DFT results

MACE-MPA-0 (machine-learned potential) predicts that a (10-10) slab of Ni3Ti3GeSi2 (P-62m, no. 189) (5.3 Å thin film) has a γ_surf of 2.52 J/m2. HSE06 gives a (110) slab of HgIn4Te3 (P2/c, no. 13) (11.1 Å thin film) (remark: doubtful: it includes the strain energy of another functional's geometry) a γ_surf of 0.23 J/m2. PBEsol gives a (11-20) slab of LuLiSTe (P3m1, no. 156) (12.2 Å thin film) a γ_surf of 0.60 J/m2. PBEsol predicts that a (100) slab of RhScLaSi2 (I-4m2, no. 119) (6.2 Å thin film) has a γ_surf of 1.70 J/m2. PBEsol gives the (010) surface of BaMgF4 (Cmc21) (21.9 Å film) a γ_surf of 0.32 J/m2. r²SCAN+rVV10 gives the (110) surface of ScTi2Co3 (P4/mmm) (8.4 Å film) (remark: doubtful: it includes the strain energy of another functional's geometry) a γ_surf of 2.40 J/m2. LDA predicts that a (101) slab of Ni4LaSi2 (I4/mcm, no. 140) (5.1 Å thin film) (remark: doubtful: it includes the strain energy of another functional's geometry) has a γ_surf of 1.83 J/m2. PET-OMat-S (machine-learned potential) predicts that the (010) surface of LaPd2Sn2 (C2/m) (13.6 Å film) has a γ_surf of 1.02 J/m2.